Relaxed structures from a DFT study of Li on In's site in InAl3P4 (P-43m)

They can include metastable forms and reference structures, such as a clean host or a free molecule. Learned potentials proposed many of the starting structures, and made any amorphous part.

A periodic cell (Al36In11LiP48, charge +1, atomic moments summing to 1.5 μB), relaxed in r2SCAN:
96
Lattice="5.5794 11.1589 5.5794 5.5794 5.5794 -11.1589 -5.5794 11.1589 -5.5794" pbc="T T T"
Al 0.012 13.967 -13.964
P 1.455 15.289 -12.61
Li 5.57 5.596 -11.164
Al -2.773 13.958 -11.166
Al 2.789 13.958 -11.158
In 0.003 16.755 -11.165
Al 2.79 19.53 -11.16
Al 2.794 8.376 -11.109
In -0.002 11.168 -11.149
P 4.13 9.724 -9.695
P 1.459 12.621 -9.701
P -1.45 15.294 -9.71
P 4.123 15.295 -9.705
P 1.458 18.204 -9.701
P 4.131 20.868 -9.707
Al 2.806 5.598 -8.382
Al -0.008 8.378 -8.354
Al 5.565 8.361 -8.383
Al -2.802 11.178 -8.352
Al 2.785 11.166 -8.362
Al 0.003 13.963 -8.373
Al 5.574 13.955 -8.374
Al 2.786 16.746 -8.368
Al 5.58 19.531 -8.365
Al 2.794 22.318 -8.372
P 4.114 7.05 -7.033
P 1.45 9.713 -7.031
P 7.035 9.696 -7.045
P -1.452 12.63 -7.046
P 4.121 12.626 -7.035
P 1.454 15.293 -7.029
P 7.025 15.286 -7.032
P 4.115 18.209 -7.035
P 1.454 20.873 -7.034
P 7.051 20.852 -7.025
P 4.131 23.777 -7.045
In 0.01 5.589 -5.582
Al -2.806 8.39 -5.571
Al 2.786 8.382 -5.578
In -0.004 11.176 -5.577
In 5.583 11.169 -5.588
Al -2.802 13.939 -5.594
Al 2.788 13.958 -5.575
Al 8.382 13.969 -5.591
In -0.009 16.75 -5.579
In 5.574 16.755 -5.583
Al 2.779 19.537 -5.579
P 1.458 7.042 -4.121
P -1.451 9.709 -4.128
P 4.13 9.713 -4.126
P -4.131 12.618 -4.132
P 1.46 12.624 -4.121
P 7.049 12.624 -4.127
P -1.463 15.277 -4.126
P 4.126 15.293 -4.126
P 9.712 15.298 -4.133
P 1.452 18.203 -4.111
P 7.025 18.2 -4.109
P 4.11 20.864 -4.114
Al 0.053 2.797 -2.786
Al -2.779 5.583 -2.779
Al 2.798 5.587 -2.795
Al 0.001 8.379 -2.791
Al 5.585 8.379 -2.792
Al -2.803 11.154 -2.805
Al 2.792 11.165 -2.792
Al -0.001 13.95 -2.79
Al 5.581 13.958 -2.799
Al 2.787 16.738 -2.786
Al -0.011 19.549 -2.776
P 4.123 7.047 -1.462
P -1.457 7.05 -1.457
P 1.455 9.716 -1.456
P -1.465 12.624 -1.465
P 4.125 12.628 -1.464
P 7.045 15.283 -1.468
P -1.462 18.194 -1.461
P 1.466 4.145 -1.45
P 1.454 15.286 -1.447
P 4.113 18.195 -1.448
P 1.443 20.881 -1.447
In 0.001 5.6 -0.001
Al 2.787 8.376 -0.007
In -0.002 11.172 -0.003
In 5.579 11.176 -0.004
Al 2.796 13.95 0.001
In 0 16.753 -0.001
P 4.13 9.707 1.443
P 7.051 12.621 1.446
P 1.461 7.047 1.459
P 1.464 12.625 1.464
P 4.135 15.271 1.473
P 1.464 18.19 1.462
Al 2.784 5.577 2.782
Al 2.788 11.133 2.786
P 4.093 12.657 4.091

A periodic cell (Al18In5LiP24, charge +1, net moment 3 μB), relaxed in HSE06:
48
Lattice="-5.5794 -5.5794 5.5794 -5.5794 5.5794 5.5794 -5.5794 0 -11.1589" pbc="T T T"
P -7.042 1.463 -7.037
Al -8.379 -2.802 -5.616
In -5.579 -0.006 -5.582
Al -8.364 2.79 -5.551
P -9.731 -4.145 -4.17
P -7.047 -1.474 -4.149
P -9.699 1.435 -4.139
Al -11.183 -2.805 -2.821
Al -8.364 -0.018 -2.806
Al -2.78 -0.021 -2.79
Al -11.106 2.787 -2.799
Al -5.575 2.773 -2.798
P -7.053 -4.134 -1.487
P -9.703 -1.48 -1.489
P -4.146 -1.458 -1.482
P -7.035 1.44 -1.469
P -12.606 1.468 -1.488
P -9.698 4.13 -1.458
Al -8.373 -2.804 -0.018
In -11.152 -0.014 -0.031
In -5.588 -0.011 -0.003
Al -8.37 2.774 -0.018
P -12.599 -1.456 1.446
P -9.707 1.445 1.434
P -7.047 4.13 1.425
P -9.693 -4.132 1.452
P -7.039 -1.481 1.452
P -1.521 -1.512 1.499
P -4.138 1.471 1.46
Al -5.562 -2.802 2.785
Al -13.966 -0.021 2.753
Al -8.38 -0.018 2.767
Al -2.81 0.034 2.796
Al -11.173 2.773 2.762
Al -5.638 2.795 2.772
P -7.019 -4.138 4.132
P -9.694 -1.476 4.11
P -4.125 -1.456 4.108
P -7.049 1.438 4.104
In -11.164 -0.012 5.542
Al -8.389 2.783 5.516
Al -8.365 -2.798 5.587
In -5.587 -0.001 5.563
Li -5.598 5.484 5.572
P -7.043 -1.453 7.025
P -9.71 1.458 7.005
Al -8.362 0.033 8.338
P -9.665 -1.492 9.647

A periodic cell (Al18In5LiP24, net moment 2 μB), relaxed in HSE06:
48
Lattice="-5.5794 -5.5794 5.5794 -5.5794 5.5794 5.5794 -5.5794 0 -11.1589" pbc="T T T"
P -7.077 1.439 -7.026
Al -8.355 -2.8 -5.657
In -5.595 -0.013 -5.602
Al -8.435 2.829 -5.626
P -9.628 -4.067 -4.051
P -7.052 -1.485 -4.142
P -9.717 1.463 -4.14
Al -11.205 2.834 -2.866
Al -11.234 -2.806 -2.78
Al -2.824 -0.082 -2.816
Al -8.394 -0.011 -2.82
Al -5.591 2.759 -2.794
P -7.045 -4.154 -1.472
P -9.714 -1.487 -1.477
P -12.606 1.445 -1.508
P -7.051 1.421 -1.462
P -9.726 4.088 -1.459
P -4.147 -1.493 -1.445
Al -8.375 -2.818 -0.012
In -11.181 -0.01 -0.025
In -5.584 -0.015 0.006
Al -8.382 2.759 -0.006
P -9.708 -4.149 1.449
P -12.61 -1.492 1.433
P -1.401 -1.342 1.372
P -9.714 1.418 1.448
P -7.032 4.092 1.438
P -7.049 -1.489 1.467
P -4.158 1.439 1.489
Al -2.771 -0.039 2.749
Al -5.525 -2.81 2.766
Al -13.938 -0.08 2.798
Al -8.366 -0.007 2.807
Al -11.169 2.764 2.777
Al -5.555 2.834 2.843
P -7.137 -4.073 4.04
P -9.709 -1.485 4.122
P -4.135 -1.451 4.113
P -7.037 1.463 4.126
Li -5.58 -5.566 5.552
Al -8.41 -2.803 5.637
In -11.158 -0.011 5.586
In -5.589 0.001 5.573
Al -8.32 2.829 5.61
P -7.045 -1.455 7.025
P -9.678 1.439 7.013
Al -8.405 -0.043 8.389
P -9.774 -1.351 9.763

A periodic cell (Al18In5LiP24, charge -1, net moment 1 μB), relaxed in HSE06:
48
Lattice="-5.5794 -5.5794 5.5794 -5.5794 5.5794 5.5794 -5.5794 0 -11.1589" pbc="T T T"
P -7.015 1.466 -7.032
In -5.58 -0.006 -5.588
Al -8.391 2.837 -5.633
Al -8.422 -2.834 -5.546
P -9.784 -4.194 -4.181
P -7.039 -1.46 -4.14
P -9.677 1.454 -4.145
Al -11.124 -2.815 -2.841
Al -5.58 -2.779 -2.797
Al -13.984 -0.047 -2.75
Al -8.355 0.003 -2.795
Al -2.744 0.054 -2.77
Al -11.105 2.778 -2.786
P -7.029 -4.118 -1.461
P -9.702 -1.449 -1.47
P -4.116 -1.437 -1.479
P -12.623 1.469 -1.467
P -7.02 1.461 -1.454
P -9.679 4.14 -1.462
Al -8.367 -2.779 -0.009
In -11.161 0.001 -0.016
In -5.572 -0.01 0.004
Al -8.351 2.81 0.002
P -9.703 -4.122 1.443
P -12.622 -1.44 1.446
P -9.703 1.463 1.44
P -4.133 1.47 1.435
P -7.027 -1.461 1.461
P -1.525 -1.519 1.52
P -7.019 4.138 1.462
Al -13.976 0.057 2.741
Al -11.154 -2.771 2.773
Al -5.615 -2.84 2.837
Al -8.368 0.002 2.779
Al -2.809 0.051 2.804
Al -5.528 2.836 2.818
P -4.125 -1.461 4.12
P -9.695 -1.449 4.123
P -7.018 1.452 4.105
P -6.985 -4.199 4.203
P -4.198 4.183 4.199
Al -8.324 -2.816 5.543
Al -8.379 2.774 5.531
In -11.151 0.007 5.574
In -5.583 -0.004 5.584
P -7.038 -1.449 7.032
P -9.693 1.457 7.044
Li -11.12 0.029 11.121

A periodic cell (Al18In5LiP24, charge -2), relaxed in HSE06:
48
Lattice="-5.5794 -5.5794 5.5794 -5.5794 5.5794 5.5794 -5.5794 0 -11.1589" pbc="T T T"
P -7.042 1.454 -7.056
In -5.582 0.006 -5.607
Al -8.41 2.823 -5.641
Al -8.418 -2.832 -5.547
P -9.773 -4.184 -4.193
P -7.03 -1.452 -4.137
P -9.704 1.47 -4.13
Al -11.125 -2.832 -2.839
Al -5.578 -2.775 -2.782
Al -8.374 0.007 -2.804
Al -11.216 2.821 -2.835
Al -2.737 0.053 -2.748
P -7.033 -4.127 -1.454
P -4.095 -1.458 -1.462
P -9.709 -1.447 -1.459
P -12.627 1.457 -1.459
P -7.03 1.457 -1.457
P -9.704 4.118 -1.478
Al -8.368 -2.779 -0.003
In -11.182 0.001 -0.006
In -5.55 0.001 -0.001
Al -8.368 2.809 -0.003
P -9.703 -4.128 1.449
P -12.64 -1.455 1.456
P -7.024 -1.448 1.451
P -9.704 1.458 1.453
P -4.105 1.459 1.452
P -7.034 4.119 1.472
Al -2.749 -0.053 2.741
Al -13.999 0.053 2.743
Al -11.159 -2.776 2.775
Al -5.61 -2.83 2.834
Al -8.36 0.005 2.797
Al -5.519 2.823 2.827
P -9.705 -1.453 4.129
P -4.121 -1.457 4.121
P -7.033 1.474 4.122
P -6.962 -4.184 4.188
P -4.193 4.189 4.191
Al -8.316 -2.83 5.54
Li -5.576 -5.575 5.575
In -11.154 0.004 5.598
In -5.581 -0.007 5.575
Al -8.326 2.822 5.637
P -7.036 -1.459 7.036
P -9.698 1.454 7.049
P -6.96 4.19 6.96
Al -8.409 -0.05 8.409

A periodic cell (Al18In5LiP24, charge -1, net moment 1 μB), relaxed in HSE06 with forces of up to 0.11 eV/Å left:
48
Lattice="-5.5794 -5.5794 5.5794 -5.5794 5.5794 5.5794 -5.5794 0 -11.1589" pbc="T T T"
Al -8.327 -0.046 -8.405
P -7.047 1.478 -7.055
In -11.154 -0.01 -5.582
In -5.592 0.015 -5.588
Al -8.412 -2.812 -5.549
Al -8.362 2.781 -5.532
P -9.74 -4.204 -4.207
P -7.039 -1.449 -4.129
P -9.726 1.458 -4.104
Al -11.119 -2.839 -2.855
Al -5.584 -2.77 -2.778
Al -8.372 0.002 -2.79
Al -11.209 2.842 -2.818
Al -2.77 0.051 -2.747
P -9.708 -1.467 -1.471
P -7.038 1.464 -1.452
P -9.713 4.14 -1.464
P -7.035 -4.12 -1.449
P -4.12 -1.442 -1.442
P -12.607 1.477 -1.441
Al -8.365 -2.775 0.004
In -11.159 -0.004 -0.016
In -5.572 0.019 0.013
Li -0.056 0.043 0.044
Al -8.386 2.805 -0.006
P -9.705 -4.118 1.449
P -7.063 4.15 1.448
P -12.608 -1.436 1.471
P -7.024 -1.446 1.461
P -9.716 1.461 1.454
P -4.108 1.477 1.482
Al -11.154 -2.784 2.79
Al -5.614 -2.818 2.837
Al -13.984 0.047 2.762
Al -8.373 0.005 2.785
Al -5.64 2.789 2.781
P -9.69 -1.462 4.126
P -4.121 -1.451 4.118
P -7.053 1.45 4.144
P -6.962 -4.197 4.169
Al -8.319 -2.838 5.541
In -11.15 -0.003 5.576
Al -8.338 2.837 5.626
P -7.046 -1.463 7.04
P -9.722 1.477 7.024
P -6.965 4.183 6.962
Al -8.354 0.06 8.349
P -9.632 -1.512 9.632

A periodic cell (Al18In5LiP24, charge +4), relaxed in HSE06 with forces of up to 0.11 eV/Å left:
48
Lattice="-5.5794 -5.5794 5.5794 -5.5794 5.5794 5.5794 -5.5794 0 -11.1589" pbc="T T T"
Al -8.277 0.08 -8.199
P -6.753 1.418 -7.039
Al -8.558 -2.628 -5.746
Al -8.184 2.698 -5.725
In -5.492 -0.054 -5.482
P -10.221 -4.129 -4.781
P -7.081 -1.517 -4.2
P -9.519 1.471 -4.231
P -12.509 -1.225 -4.107
P -12.839 3.668 -3.647
Al -11.153 -2.777 -2.979
Al -5.632 -2.769 -2.808
Al -8.295 -0.01 -2.847
Al -10.785 2.775 -2.817
Al -2.819 -0.059 -2.71
P -12.877 2.002 -2.023
P -7.134 -4.119 -1.566
P -9.643 -1.507 -1.592
P -7.035 1.494 -1.454
P -9.62 4.191 -1.437
P -4.155 -1.426 -1.34
Al -8.383 -2.818 -0.002
In -10.928 -0.141 0.031
In -5.833 -0.141 -0.031
Al -8.382 2.793 -0.003
P -12.616 -1.423 1.329
P -7.138 4.198 1.42
P -9.729 1.496 1.451
P -9.643 -4.115 1.553
P -7.119 -1.515 1.589
P -3.885 1.991 1.989
Al -13.965 -0.049 2.682
Al -11.139 -2.764 2.799
Al -8.467 -0.012 2.837
Al -5.967 2.792 2.811
Al -5.608 -2.795 2.973
P -3.901 3.653 3.616
P -4.24 -1.23 4.067
P -9.675 -1.524 4.186
P -7.238 1.474 4.213
P -6.501 -4.149 4.792
In -11.265 -0.051 5.457
Li -5.616 4.596 5.531
In -5.58 0.188 5.559
Al -8.185 -2.646 5.721
Al -8.569 2.703 5.71
P -10.005 1.418 7.019
Al -8.47 0.081 8.162

A periodic cell (Al18In5LiP24, charge +3, net moment 1 μB), relaxed in HSE06 with forces of up to 0.12 eV/Å left:
48
Lattice="-5.5794 -5.5794 5.5794 -5.5794 5.5794 5.5794 -5.5794 0 -11.1589" pbc="T T T"
P -6.444 -0.847 -9.37
Al -8.32 0.191 -8.297
P -7.077 1.542 -6.848
Al -8.061 -2.477 -5.927
In -11.102 0.032 -5.533
In -5.548 0.022 -5.515
Al -8.361 2.882 -5.428
P -7.066 -1.465 -4.106
P -9.68 1.487 -4.083
P -10.495 -4.91 -3.865
Al -11.298 -2.84 -2.761
Al -8.384 0.009 -2.762
Al -2.785 -0.009 -2.841
Al -10.989 2.849 -2.704
P -7.107 -4.122 -1.524
P -9.724 -1.524 -1.532
P -15.148 -1.435 -1.483
P -4.16 -1.419 -1.506
P -12.536 1.47 -1.533
P -7.018 1.442 -1.44
P -9.627 4.082 -1.256
Al -8.379 -2.79 -0.035
In -11.111 -0.023 -0.028
In -5.571 0.014 0.024
Al -8.287 2.733 0.098
P -7.039 -1.46 1.424
P -9.682 -4.072 1.491
P -12.567 -1.391 1.503
P -9.682 1.415 1.469
P -4.092 1.499 1.452
P -6.978 4.148 1.48
Al -5.545 -2.74 2.72
Al -11.18 2.736 2.74
Al -11.158 -2.774 2.83
Al -14.007 -0.124 2.846
Al -8.356 -0.033 2.777
Al -5.54 2.826 2.772
P -7.069 -4.008 4.045
P -4.119 -1.371 4.039
P -9.695 -1.436 4.131
P -6.951 1.432 4.09
Li -6.182 4.97 4.952
Al -8.621 2.521 5.252
In -11.208 0.013 5.514
Al -8.377 -2.732 5.592
P -7.009 -1.445 7.008
P -9.696 1.469 7.005
Al -8.314 0.049 8.303

A periodic cell (Al18In5LiP24, charge +1, net moment 1 μB), relaxed in HSE06 with forces of up to 0.13 eV/Å left:
48
Lattice="-5.5794 -5.5794 5.5794 -5.5794 5.5794 5.5794 -5.5794 0 -11.1589" pbc="T T T"
P -6.414 -0.845 -9.33
Al -8.325 0.189 -8.324
P -7.12 1.532 -6.828
Al -8.083 -2.475 -5.981
In -11.127 0.018 -5.541
In -5.567 0.016 -5.55
Al -8.445 2.924 -5.519
P -7.093 -1.485 -4.133
P -9.698 1.494 -4.104
P -10.462 -4.879 -3.679
Al -8.405 0.014 -2.788
Al -2.708 0.09 -2.805
Al -11.354 -2.828 -2.731
Al -10.996 2.841 -2.689
P -4.148 -1.415 -1.564
P -12.564 1.444 -1.557
P -7.1 -4.118 -1.504
P -9.756 -1.504 -1.536
P -7.012 1.427 -1.461
P -15.273 -1.35 -1.416
P -9.611 4.035 -1.223
Al -8.415 -2.787 -0.037
In -11.148 -0.014 -0.013
In -5.547 -0.007 -0.001
Al -8.247 2.719 0.122
P -7.035 -1.467 1.383
P -4.087 1.486 1.399
P -9.708 -4.106 1.459
P -12.616 -1.412 1.488
P -9.685 1.404 1.468
P -6.962 4.149 1.497
Al -5.628 -2.805 2.739
Al -11.182 2.741 2.731
Al -11.159 -2.774 2.795
Al -8.346 -0.057 2.763
Al -5.436 2.868 2.791
Al -13.994 -0.142 2.9
P -4.148 -1.371 4.001
P -6.938 1.425 4.045
P -6.957 -4.117 4.131
P -9.699 -1.443 4.117
Li -5.937 5.246 5.137
Al -8.602 2.531 5.211
Al -8.328 -2.807 5.492
In -11.182 0.01 5.53
P -7.037 -1.464 6.981
P -9.672 1.493 6.993
Al -8.389 -0.041 8.321

A periodic cell (Al18In5LiP24, charge +1, net moment 3 μB), relaxed in DD-RSH-CAM:
48
Lattice="-5.5794 -5.5794 5.5794 -5.5794 5.5794 5.5794 -5.5794 0 -11.1589" pbc="T T T"
P -7.045 1.465 -7.037
Al -8.38 -2.803 -5.618
In -5.58 -0.007 -5.582
Al -8.366 2.792 -5.552
P -9.729 -4.144 -4.168
P -7.051 -1.476 -4.148
P -9.697 1.437 -4.138
Al -11.185 -2.807 -2.822
Al -8.364 -0.018 -2.806
Al -2.78 -0.022 -2.79
Al -11.106 2.788 -2.802
Al -5.575 2.773 -2.798
P -7.056 -4.132 -1.489
P -9.701 -1.484 -1.494
P -4.144 -1.461 -1.484
P -7.037 1.441 -1.47
P -12.608 1.47 -1.491
P -9.696 4.127 -1.461
Al -8.373 -2.805 -0.018
In -11.152 -0.015 -0.033
In -5.587 -0.012 -0.002
Al -8.37 2.774 -0.018
P -12.6 -1.458 1.448
P -9.705 1.446 1.435
P -7.049 4.129 1.427
P -9.69 -4.13 1.454
P -7.042 -1.484 1.455
P -1.518 -1.511 1.496
P -4.137 1.474 1.463
Al -5.56 -2.803 2.786
Al -13.966 -0.023 2.753
Al -8.379 -0.018 2.768
Al -2.808 0.033 2.794
Al -11.174 2.772 2.761
Al -5.637 2.797 2.774
P -7.02 -4.138 4.13
P -9.69 -1.48 4.107
P -4.122 -1.458 4.105
P -7.051 1.44 4.102
In -11.163 -0.013 5.541
Al -8.387 2.784 5.517
Al -8.363 -2.799 5.588
In -5.586 -0.002 5.562
Li -5.599 5.489 5.574
P -7.046 -1.454 7.028
P -9.707 1.46 7.006
Al -8.365 0.031 8.34
P -9.67 -1.489 9.651

A periodic cell (Al18In5LiP24, net moment 2 μB), relaxed in DD-RSH-CAM:
48
Lattice="-5.5794 -5.5794 5.5794 -5.5794 5.5794 5.5794 -5.5794 0 -11.1589" pbc="T T T"
P -7.081 1.443 -7.027
Al -8.358 -2.802 -5.656
In -5.595 -0.014 -5.603
Al -8.437 2.832 -5.625
P -9.635 -4.073 -4.057
P -7.056 -1.488 -4.14
P -9.716 1.465 -4.138
Al -11.205 2.836 -2.868
Al -11.234 -2.809 -2.783
Al -2.82 -0.08 -2.812
Al -8.394 -0.01 -2.821
Al -5.591 2.759 -2.794
P -7.049 -4.152 -1.474
P -9.711 -1.492 -1.481
P -12.609 1.448 -1.511
P -7.053 1.422 -1.463
P -9.724 4.086 -1.462
P -4.143 -1.496 -1.448
Al -8.375 -2.818 -0.011
In -11.18 -0.012 -0.027
In -5.582 -0.016 0.007
Al -8.382 2.759 -0.006
P -12.613 -1.492 1.436
P -1.397 -1.333 1.368
P -9.713 1.419 1.45
P -7.035 4.091 1.441
P -9.705 -4.149 1.453
P -7.05 -1.492 1.47
P -4.155 1.443 1.493
Al -5.527 -2.814 2.769
Al -13.942 -0.078 2.795
Al -8.365 -0.007 2.807
Al -2.771 -0.038 2.75
Al -11.17 2.764 2.776
Al -5.556 2.836 2.845
P -7.13 -4.079 4.048
P -9.704 -1.489 4.119
P -4.132 -1.454 4.109
P -7.039 1.466 4.125
Li -5.579 -5.567 5.552
Al -8.407 -2.805 5.637
In -11.157 -0.012 5.583
In -5.589 -0.001 5.572
Al -8.318 2.831 5.611
P -7.049 -1.457 7.028
P -9.676 1.443 7.014
Al -8.406 -0.041 8.389
P -9.777 -1.345 9.767

A periodic cell (Al18In5LiP24, charge -1, net moment 1 μB), relaxed in DD-RSH-CAM:
48
Lattice="-5.5794 -5.5794 5.5794 -5.5794 5.5794 5.5794 -5.5794 0 -11.1589" pbc="T T T"
P -7.014 1.47 -7.035
P -9.785 4.186 -6.952
In -5.581 -0.008 -5.585
Al -8.391 2.837 -5.636
Al -8.423 -2.835 -5.546
P -9.791 -4.197 -4.187
P -7.045 -1.465 -4.136
P -9.672 1.456 -4.143
Al -11.122 -2.814 -2.843
Al -5.579 -2.778 -2.799
Al -8.355 0.003 -2.792
Al -2.741 0.057 -2.768
Al -11.099 2.777 -2.786
Al -13.988 -0.049 -2.748
P -7.032 -4.114 -1.467
P -9.699 -1.452 -1.471
P -4.113 -1.438 -1.483
P -12.627 1.473 -1.473
P -7.023 1.465 -1.456
P -9.675 4.141 -1.466
Al -8.366 -2.78 -0.008
Li -16.702 0.026 -0.032
In -11.162 0.003 -0.017
In -5.572 -0.011 0.005
Al -8.351 2.812 0.002
P -9.7 -4.119 1.446
P -12.625 -1.443 1.447
P -9.699 1.466 1.442
P -4.13 1.473 1.438
P -7.028 -1.466 1.465
P -1.525 -1.523 1.518
P -7.021 4.135 1.466
Al -13.978 0.06 2.735
Al -11.154 -2.77 2.773
Al -5.615 -2.843 2.839
Al -8.368 0.001 2.778
Al -2.806 0.053 2.803
Al -5.525 2.837 2.82
P -9.694 -1.451 4.122
P -4.123 -1.464 4.116
P -7.019 1.454 4.098
P -6.981 -4.204 4.212
Al -8.324 -2.816 5.542
Al -8.379 2.772 5.525
In -11.153 0.009 5.574
In -5.583 -0.003 5.584
P -7.042 -1.451 7.035
P -9.688 1.46 7.046

A periodic cell (Al18In5LiP24, charge -2), relaxed in DD-RSH-CAM:
48
Lattice="-5.5794 -5.5794 5.5794 -5.5794 5.5794 5.5794 -5.5794 0 -11.1589" pbc="T T T"
P -7.045 1.455 -7.058
In -5.582 0.005 -5.608
Al -8.41 2.824 -5.642
Al -8.419 -2.832 -5.547
P -9.774 -4.185 -4.195
P -7.033 -1.454 -4.135
P -9.703 1.473 -4.129
Al -11.125 -2.833 -2.839
Al -5.578 -2.775 -2.782
Al -8.374 0.007 -2.804
Al -11.217 2.821 -2.835
Al -2.736 0.054 -2.748
P -7.035 -4.126 -1.455
P -9.707 -1.45 -1.463
P -4.091 -1.461 -1.464
P -12.63 1.459 -1.46
P -7.032 1.459 -1.458
P -9.701 4.116 -1.482
Al -8.369 -2.779 -0.002
In -11.181 0 -0.007
In -5.549 0 -0.001
Al -8.368 2.809 -0.003
P -9.701 -4.127 1.451
P -12.643 -1.457 1.458
P -7.026 -1.449 1.454
P -9.702 1.46 1.455
P -4.103 1.461 1.454
P -7.036 4.117 1.475
Al -2.748 -0.053 2.741
Al -14 0.054 2.743
Al -11.16 -2.775 2.775
Al -5.61 -2.83 2.835
Al -8.36 0.006 2.798
Al -5.519 2.823 2.827
P -9.702 -1.456 4.126
P -4.117 -1.459 4.117
P -7.035 1.476 4.121
P -6.96 -4.185 4.189
P -4.196 4.191 4.193
Al -8.315 -2.831 5.54
Li -5.577 -5.573 5.576
In -11.153 0.003 5.597
In -5.58 -0.008 5.575
Al -8.326 2.822 5.638
P -7.038 -1.461 7.038
P -6.958 4.191 6.959
P -9.696 1.456 7.051
Al -8.41 -0.051 8.41

A periodic cell (Al18In5LiP24, charge -1, net moment 1 μB), relaxed in DD-RSH-CAM:
48
Lattice="-5.5794 -5.5794 5.5794 -5.5794 5.5794 5.5794 -5.5794 0 -11.1589" pbc="T T T"
Al -8.326 -0.047 -8.406
P -7.05 1.48 -7.057
In -11.154 -0.01 -5.582
In -5.592 0.014 -5.589
Al -8.412 -2.813 -5.55
Al -8.364 2.783 -5.533
P -9.74 -4.205 -4.208
P -7.042 -1.451 -4.128
P -9.725 1.46 -4.102
Al -11.12 -2.84 -2.856
Al -5.584 -2.77 -2.778
Al -8.373 0.002 -2.79
Al -11.21 2.843 -2.819
Al -2.77 0.052 -2.746
P -7.037 -4.119 -1.451
P -9.706 -1.471 -1.474
P -7.04 1.465 -1.454
P -9.71 4.138 -1.468
P -4.117 -1.445 -1.444
P -12.609 1.478 -1.443
Al -8.365 -2.775 0.004
In -11.159 -0.005 -0.017
In -5.571 0.018 0.012
Li -0.055 0.044 0.043
Al -8.386 2.805 -0.006
P -9.703 -4.116 1.451
P -12.611 -1.438 1.473
P -7.026 -1.448 1.464
P -9.715 1.463 1.455
P -4.106 1.479 1.485
P -7.065 4.149 1.451
Al -11.154 -2.784 2.79
Al -5.613 -2.818 2.837
Al -13.984 0.047 2.762
Al -8.373 0.005 2.786
Al -5.639 2.791 2.783
P -9.686 -1.466 4.124
P -4.118 -1.454 4.115
P -7.055 1.453 4.143
P -6.96 -4.198 4.17
Al -8.318 -2.839 5.542
In -11.149 -0.004 5.576
Al -8.338 2.837 5.627
P -7.049 -1.464 7.042
P -9.72 1.479 7.026
P -6.964 4.185 6.96
Al -8.356 0.058 8.351
P -9.635 -1.51 9.634

A periodic cell (Al18In5LiP24, charge +2, net moment 2 μB), relaxed in DD-RSH-CAM:
48
Lattice="-5.5794 -5.5794 5.5794 -5.5794 5.5794 5.5794 -5.5794 0 -11.1589" pbc="T T T"
P -6.558 -0.971 -9.443
Al -8.319 0.151 -8.292
P -7.097 1.526 -6.853
Al -8.071 -2.507 -5.917
In -11.117 0.043 -5.526
In -5.564 0.018 -5.53
Al -8.406 2.913 -5.486
P -12.591 -1.451 -4.139
P -7.065 -1.486 -4.095
P -9.676 1.5 -4.082
P -10.534 -4.961 -3.974
Al -11.309 -2.913 -2.795
Al -8.396 0 -2.769
Al -2.769 0.003 -2.848
Al -11.016 2.844 -2.698
P -9.736 -1.555 -1.555
P -7.127 -4.139 -1.538
P -4.124 -1.422 -1.507
P -12.541 1.443 -1.524
P -15.239 -1.328 -1.412
P -7.021 1.434 -1.447
P -9.633 4.064 -1.258
Al -8.375 -2.788 -0.038
In -11.112 -0.047 -0.023
In -5.551 0.014 0.016
Al -8.272 2.737 0.101
P -7.032 -1.457 1.432
P -9.688 -4.078 1.477
P -12.597 -1.405 1.499
P -9.677 1.41 1.471
P -4.082 1.487 1.459
P -6.95 4.152 1.477
Al -5.529 -2.755 2.72
Al -11.165 -2.774 2.817
Al -14.072 -0.128 2.817
Al -8.344 -0.017 2.8
Al -11.163 2.727 2.768
Al -5.475 2.863 2.803
P -7.055 -4.01 4.034
P -9.691 -1.444 4.129
P -4.13 -1.382 4.065
P -6.936 1.468 4.086
Li -6.178 5.075 4.986
Al -8.428 2.704 5.378
In -11.171 0.05 5.519
Al -8.363 -2.748 5.591
P -9.634 1.509 6.995
Al -8.348 0.016 8.331

A periodic cell (Al18In5LiP24, charge +4), relaxed in DD-RSH-CAM:
48
Lattice="-5.5794 -5.5794 5.5794 -5.5794 5.5794 5.5794 -5.5794 0 -11.1589" pbc="T T T"
Al -8.451 -0.043 -8.195
P -6.963 1.418 -7.066
Al -8.456 -2.697 -5.631
In -5.536 -0.029 -5.55
Al -8.247 2.784 -5.617
Li -11.42 5.129 -5.052
P -9.772 -4.212 -4.346
P -7.029 -1.494 -4.173
P -9.588 1.424 -4.222
P -12.871 3.63 -3.606
Al -11.16 -2.855 -2.894
Al -5.58 -2.776 -2.805
Al -2.787 -0.105 -2.798
Al -8.282 -0.01 -2.847
Al -10.733 2.81 -2.783
Al -5.552 2.769 -2.799
P -12.805 2.013 -1.973
P -15.062 -1.467 -1.617
P -9.664 -1.495 -1.601
P -7.065 -4.094 -1.541
P -7.007 1.446 -1.474
P -4.128 -1.461 -1.427
P -9.553 4.22 -1.417
Al -8.355 -2.795 -0.041
In -5.581 -0.001 0.007
Al -8.306 2.768 -0.017
In -10.91 -0.187 0.097
P -12.592 -1.439 1.427
P -7.093 -1.432 1.447
P -9.689 1.504 1.434
P -9.644 -4.11 1.466
P -4.096 1.399 1.521
P -7.02 4.08 1.455
Al -13.953 0.042 2.679
Al -5.608 -2.737 2.767
Al -8.369 0.033 2.8
Al -5.59 2.789 2.799
P -7.162 -4.02 4.043
P -9.695 -1.459 4.095
P -4.317 -1.401 4.219
P -7.072 1.515 4.151
In -11.287 -0.075 5.473
Al -8.446 -2.77 5.649
Al -8.489 2.711 5.606
In -5.708 0.086 5.658
P -9.934 1.437 6.929
P -7.133 -1.459 7.115
Al -8.45 0.203 8.221
